Computed values

crystal	system	method	remark	ΔEel for the reaction [eV]	Gibbs reaction energy at 200 °C, all gases at 1 bar each [eV]	Gibbs reaction energy at 300 °C, all gases at 1 bar each [eV]	Gibbs reaction energy at 400 °C, all gases at 1 bar each [eV]
the reaction RhH(CO)4(g) + 9/2 O3(g) → Rh(s) + 4 CO2(g) + 9/2 O2(g) + 1/2 H2O(g)	-	r2SCAN+rVV10//rev-vdW-DF2	this method missed its lab check, putting depositions too far uphill	-19.83	-21.54	-21.94	-22.33
reaction Ru(acac)3(g) + 9/2 N2H4(g) → Ru(s) + 9 HCN(g) + 6 CO(g) + 15 H2(g)	acac: acetylacetonate	r2SCAN+rVV10//rev-vdW-DF2	this method missed its lab check, putting depositions too far uphill	22.55	1.73	-1.72	-5.20
the reaction Mo((CH3)3CN)2Cl2(g) + 1/5 H2O(g) → Mo(s) + 2 CH3C(CH3)NH(g) + 3/5 CH3CCH(g) + 1/5 CO(g) + 2 HCl(g)	-	RPBE//rev-vdW-DF2	this method missed its lab check, putting depositions too far uphill	3.65	0.55	-0.02	-0.58
overall reaction IrH(PF3)4(g) + (1/2)HCOOH(g) → Ir(s) + 4PF3(g) + (1/2)HCHO(g) + (1/2)H2O(g)	-	r2SCAN+rVV10//rev-vdW-DF2	this method missed its lab check, putting depositions too far uphill	3.22	0.32	-0.23	-0.77
reaction MoOCl4(g) + 6 Si2Cl6(g) + H2(g) → MoSi2(s) + 10 SiCl4(g) + H2O(g)	-	RPBE//rev-vdW-DF2	this method missed its lab check, putting depositions too far uphill	-4.15	-5.55	-5.83	-6.10